Task: estimate the DFT (r2SCAN) result for beryllium replacing silicon complexed with interstitial fluorine (Be_{Si}–F_{i}) in 4H-silicon carbide (4H polytype, charge -1, C1 symmetry, local vibrational mode: the 5th highest of 5, mainly a stretch of C-Be, in a phonon gap).
Answer: share of the mode's kinetic energy (on a C 1.87 Å from the defect's Be) 0.58, share of the mode's kinetic energy (on the defect's Be) 0.10 and share of the mode's kinetic energy (on a C 1.84 Å from the defect's Be) 0.03

Task: estimate the DFT (r2SCAN) result for a substitutional boron atom complexed with interstitial manganese (B_{Si}–Mn_{i}) in diamond cubic silicon (Fd-3m, cubic) (charge 0, Cs but nearly C3v symmetry, local vibrational mode: the 3rd highest of 3) (remark: less sure, as it changed much in a smaller cell).
Answer: share of the mode's kinetic energy (on the defect's B) 0.50, share of the mode's kinetic energy (on a Si 2.15 Å from the defect's B, the higher in share of 2 such) 0.09, share of the mode's kinetic energy (on a Si 2.15 Å from the defect's B, the lower in share of 2 such) 0.09, share of the mode's kinetic energy (on a Si 2.13 Å from the defect's B) 0.03 and angle of the motion from a ⟨110⟩ direction (for the defect's B) 2 degrees

Task: estimate the DFT (r2SCAN) result for silicon replacing lanthanum complexed with interstitial hydrogen (Si_{La}–H_{i}) in hexagonal lanthanum oxide (P-3m1, trigonal) (charge +2, C1 but nearly Cs symmetry, local vibrational mode: the highest of 7, mainly a stretch of O-H) (remark: may depend on the cell's size and k-points).
Answer: share of the mode's kinetic energy (on the defect's H) 0.94, share of the mode's kinetic energy (on an O 0.97 Å from the defect's H) 0.06 and angle of the motion from the c axis (for the defect's H) 47 degrees

Task: estimate the DFT (r2SCAN) result for Ge on Zr's site next to Si on Zr's site in monoclinic ZrO2 (P21/c) (charge 0, C1 symmetry, local vibrational mode: the 2nd highest of 2, mainly a stretch of O-Si).
Answer: share of the mode's kinetic energy (on an O 1.65 Å from the defect's Si) 0.58, share of the mode's kinetic energy (on the defect's Si) 0.28 and share of the mode's kinetic energy (on an O 1.71 Å from the defect's Si) 0.04

Q: What does DFT (r2SCAN) give for the germanium vacancy complexed with interstitial oxygen (V_{Ge}–O_{i}) in zinc blende SiGe (an ordered alloy, charge 0, C2v symmetry, local vibrational mode: the highest of 5, an asymmetric Si-O-Si stretch)?
A: The share of the mode's kinetic energy (on the defect's O) is 0.78, the share of the mode's kinetic energy (on a Si 1.69 Å from the defect's O, the higher in share of 2 such) is 0.11, the share of the mode's kinetic energy (on a Si 1.69 Å from the defect's O, the lower in share of 2 such) is 0.11 and the angle of the motion from a ⟨110⟩ direction (for the defect's O) is 0 degrees.

Q: What does DFT (r2SCAN) give for aluminum replacing zinc complexed with copper replacing zinc (Al_{Zn}–Cu_{Zn}) in B4 zinc oxide (charge +1, Cs symmetry, local vibrational mode: the 5th highest of 7, in a phonon gap)?
A: The share of the mode's kinetic energy (on an O 1.77 Å from the defect's Al) is 0.33, the share of the mode's kinetic energy (on an O 1.80 Å from the defect's Al) is 0.20, the share of the mode's kinetic energy (on the defect's Al) is 0.10, the share of the mode's kinetic energy (on an O 1.79 Å from the defect's Al, the higher in share of 2 such) is 0.08, the share of the mode's kinetic energy (on an O 1.79 Å from the defect's Al, the lower in share of 2 such) is 0.07 and the share of the mode's kinetic energy (on a nearby Zn) is 0.03.

Task: estimate the DFT (r2SCAN) result for Ge on Ga's site next to interstitial N in wurtzite GaN (P63mc) (charge +1, C1 but nearly Cs symmetry, local vibrational mode: the 4th highest of 4, in a phonon gap).
Answer: share of the mode's kinetic energy (on the defect's N) 0.35, share of the mode's kinetic energy (on an N 1.34 Å from the defect's N) 0.34, share of the mode's kinetic energy (on a Ge 1.81 Å from the defect's N) 0.08, share of the mode's kinetic energy (on a Ga 1.91 Å from the defect's N) 0.05 and angle of the motion from the c axis (for the defect's N) 59 degrees

Q: What does DFT (r2SCAN) give for sodium replacing calcium complexed with interstitial hydrogen (Na_{Ca}–H_{i}) in fluorite calcium fluoride (charge 0, C2v symmetry, local vibrational mode: the 4th highest of 4, mostly of atoms other than the defect's H and Na)?
A: The share of the mode's kinetic energy (on an F 1.13 Å from the defect's H, the higher in share of 2 such) is 0.50 and the share of the mode's kinetic energy (on an F 1.13 Å from the defect's H, the lower in share of 2 such) is 0.50.

Task: estimate the DFT (r2SCAN) result for C on O's site next to Ti on In's site in bixbyite In2O3 (Ia-3) (charge +1, C1 symmetry, local vibrational mode: the highest of 2).
Answer: share of the mode's kinetic energy (on the defect's C) 0.74, share of the mode's kinetic energy (on an O 1.51 Å from the defect's C) 0.14, share of the mode's kinetic energy (on a Ti 1.94 Å from the defect's C) 0.07 and angle of the motion from a ⟨111⟩ direction (for the defect's C) 11 degrees

Task: estimate the DFT (r2SCAN) result for interstitial N next to interstitial N in wurtzite AlN (P63mc) (charge -1, C1 symmetry, local vibrational mode: the 2nd highest of 3 found about its light atoms, mainly a stretch of N-N) (remark: the defect has a further local mode, which wasn't calculated).
Answer: share of the mode's kinetic energy (on the other of the defect's two N) 0.51, share of the mode's kinetic energy (on an N 1.44 Å from the defect's N) 0.40, share of the mode's kinetic energy (on an Al 1.80 Å from the defect's N) 0.03 and angle of the motion from the c axis (for the other of the defect's two N) 84 degrees

Q: What does DFT (r2SCAN) give for a substitutional bismuth atom complexed with a substitutional phosphorus atom (Bi_{Ge}–P_{Ge}) in germanium-I (at the measured lattice, charge 0, C3v symmetry, local vibrational mode: the only one, 2-fold degenerate)?
A: The share of the mode's kinetic energy (on the defect's P) is 0.76, the share of the mode's kinetic energy (on a Ge 2.35 Å from the defect's P, the highest in share of 3 such) is 0.07, the share of the mode's kinetic energy (on a Ge 2.35 Å from the defect's P, the 2nd highest in share of 3 such) is 0.07 and the share of the mode's kinetic energy (on a Ge 2.35 Å from the defect's P, the 3rd highest in share of 3 such) is 0.07.

Q: What does DFT (r2SCAN) give for silicon replacing gallium complexed with zinc replacing gallium (Si_{Ga}–Zn_{Ga}) in β-gallium oxide (charge 0, at a 4-fold site of Ga, C1 symmetry, local vibrational mode: the highest of 4, mainly a stretch of O-Si)?
A: The share of the mode's kinetic energy (on an O 1.62 Å from the defect's Si) is 0.56 and the share of the mode's kinetic energy (on the defect's Si) is 0.38.